First-principles data

Rh(acac)3 adsorbed on Rh(111) precovered with 23.5 B per nm², 1.57 nm² cell, acac: acetylacetonate by rev-vdW-DF2 (remark: the surface itself rearranges; the layer has a lower arrangement that the search missed; the search may have missed a lower arrangement of the layer) -> minimum bond length from adsorbed-species carbon to surface boron 1.70 angstrom, longest C-C bond length in the adsorbate 1.51 angstrom, maximum Rh-O bond length within the adsorbate 2.02 angstrom, maximum C-O bond length within the adsorbate 1.29 angstrom